First-principles data

1. BiCd$_2$O$_2$(PO$_4$) (Pna2$_1$): r2SCAN (remark: without LO-TO splitting) highest-frequency Γ mode without LO–TO splitting 1091 1/cm
2. ZnBeS$_2$ (Pmc2$_1$): r2SCAN (remark: without LO-TO splitting) highest-frequency Γ mode without LO–TO splitting 575 1/cm
3. NaLuO$_2$ (I4$_1$/amd): r2SCAN (remark: without LO-TO splitting) highest-frequency Γ mode without LO–TO splitting 439 1/cm
4. LaLuAl$_2$O$_6$ (R3): r2SCAN (remark: without LO-TO splitting) highest-frequency Γ mode without LO–TO splitting 758 1/cm